Relaxed structures from a DFT study of gaseous La(OH)(OEt)2; name: diethoxo(hydroxo)lanthanum

They can include metastable forms and fragments. An ion may have rearranged or come apart. Learned potentials proposed many of the starting structures.

The neutral form of La(OH)(OEt)2 (4 C, 11 H, 1 La and 3 O atoms, singlet), relaxed in ωB97X-D3(BJ):
19
pbc="F F F"
La -1.766 -0.691 -1.108
O -3.529 0.46 -1.728
H -4.242 1.063 -1.936
C 2.01 1.106 -1.292
C 1.368 0.341 -2.444
O 0.124 -0.183 -2.084
H 1.369 1.951 -0.987
H 2.143 0.447 -0.418
H 2.996 1.509 -1.576
H 1.261 1.014 -3.319
H 2.046 -0.477 -2.762
C 0.237 -0.54 2.586
C -1.169 -1.095 2.38
O -1.537 -1.079 1.033
H 0.523 -0.557 3.651
H 0.297 0.502 2.23
H 0.973 -1.135 2.02
H -1.889 -0.504 2.981
H -1.214 -2.131 2.772

The cation of La(OH)(OEt)2 (4 C, 11 H, 1 La and 3 O atoms, charge +1, doublet), relaxed in ωB97X-D3(BJ):
19
pbc="F F F"
La -2.223 -0.306 -0.63
O -2.104 1.778 -0.995
H -2 2.733 -1.004
C 1.24 0.1 -1.525
C 0.681 -0.858 -2.556
O -0.636 -1.193 -2.409
H 0.683 1.052 -1.534
H 1.184 -0.341 -0.517
H 2.295 0.324 -1.74
H 0.771 -0.49 -3.611
H 1.241 -1.822 -2.641
C 0.048 0.594 2.626
C -0.289 -0.832 2.222
O -1.111 -0.862 1.066
H 0.686 0.603 3.523
H -0.868 1.163 2.854
H 0.588 1.115 1.818
H -0.815 -1.353 3.04
H 0.631 -1.405 2.013

The anion of La(OH)(OEt)2 (4 C, 11 H, 1 La and 3 O atoms, charge -1, doublet), relaxed in ωB97X-D3(BJ):
19
pbc="F F F"
La -1.826 -0.967 -1.226
O -3.492 0.423 -1.72
H -4.187 1.05 -1.91
C 1.988 0.933 -1.122
C 1.279 0.421 -2.378
O 0.078 -0.196 -2.085
H 1.352 1.665 -0.596
H 2.185 0.1 -0.428
H 2.949 1.42 -1.37
H 1.125 1.279 -3.073
H 1.962 -0.279 -2.91
C 0.313 -0.526 2.444
C -1.156 -0.933 2.302
O -1.539 -1.055 0.981
H 0.607 -0.431 3.505
H 0.493 0.44 1.943
H 0.964 -1.277 1.966
H -1.783 -0.178 2.83
H -1.312 -1.89 2.848

The neutral form of La(OH)(OEt) (2 C, 6 H, 1 La and 2 O atoms, doublet), relaxed in ωB97X-D3(BJ):
11
pbc="F F F"
La 0.127 -1.456 2.29
O -0.887 -3.003 1.193
H -1.329 -3.548 0.545
C -0.051 0.772 -1.174
C 0.576 1.274 0.118
O 0.498 0.312 1.135
H 0.013 1.53 -1.961
H 0.461 -0.131 -1.52
H -1.105 0.527 -1.015
H 1.629 1.534 -0.057
H 0.069 2.191 0.445

The cation of La(OH)(OEt) (2 C, 6 H, 1 La and 2 O atoms, charge +1, singlet), relaxed in ωB97X-D3(BJ):
11
pbc="F F F"
La 0.118 -1.42 2.305
O -0.874 -2.889 1.184
H -1.318 -3.416 0.516
C -0.025 0.727 -1.183
C 0.545 1.256 0.117
O 0.462 0.273 1.153
H 0.045 1.49 -1.962
H 0.528 -0.153 -1.52
H -1.078 0.458 -1.065
H 1.597 1.532 0.002
H 0 2.143 0.454

The anion of La(OH)(OEt) (2 C, 6 H, 1 La and 2 O atoms, charge -1, singlet), relaxed in ωB97X-D3(BJ):
11
pbc="F F F"
La 0.108 -1.466 2.325
O -0.91 -3.026 1.18
H -1.349 -3.636 0.594
C -0.032 0.79 -1.19
C 0.573 1.279 0.124
O 0.483 0.322 1.123
H 0.044 1.556 -1.971
H 0.485 -0.111 -1.529
H -1.087 0.539 -1.046
H 1.627 1.552 -0.046
H 0.058 2.202 0.435
